{"compound": "Rb4ZrTiAs4", "space_group": "I222", "method": "r2SCAN meta-GGA", "calculated minimum vertical band gap [eV]": 0.726}
{"compound": "Hf6Si2BC", "space_group": "C2/m, monoclinic", "method": "vdW-DF-cx", "average DOS within approximately ±0.2 eV of the Fermi level [states/eV per atom]": 0.546}
{"compound": "C14H24Sn2", "space_group": "C2/m, monoclinic", "system": "on the lattice of C14H24Ge2", "method": "HSE06+D3", "calculated minimum vertical band gap [eV]": 5.672, "directional harmonic mean hole mass ⟨1/mh*⟩⁻¹ [m_0]": 2.219}
{"compound": "BiBa4Te2I", "space_group": "I4/mmm, tetragonal", "method": "PET-MAD-S 1.6 (machine-learned potential)", "ΔEf [eV/atom]": -1.91}
{"compound": "Ru3CoPtNi", "space_group": "P4mm", "method": "DFT (PBEsol)", "density [g/cm3]": 13.47, "avg. NN distance rNN [Å]": 2.552, "lattice constant a [Å]": 2.631, "c [Å]": 10.97, "mean bond length between the Ru site and its 12 nearest neighbours [Å]": 2.617}
{"compound": "C14H10In2Cl4O4", "space_group": "P-1", "method": "r2SCAN+D3(BJ)", "remark": "without LO-TO splitting", "maximum zone-center phonon frequency (no LO-TO splitting) [cm⁻¹]": 3204}
{"compound": "Mo4Pt5Pd", "space_group": "P4/mmm", "method": "r2SCAN+SOC", "ΔEf [eV/atom]": -0.27}
{"compound": "Cd5SSeTe3", "space_group": "R3m, rhombohedral", "system": "R3m order with 14% unlike pairs", "method": "TM", "calculated energy gap [eV]": 0.35}